Computed values

## Se5Sr8Te (space group C2/m, #12)
HSE results
density of states within about 0.4 eV of the Fermi energy: 0.174 states/eV per atom

## Co2HfNiSi5 (space group P3m1, #156), tin-for-silicon substitution (Sn_Si) (site 5 of 5), 1-in-20 replacement
rev-vdW-DF2 results
density of states within about 0.4 eV of the Fermi energy: 0.382 states/eV per atom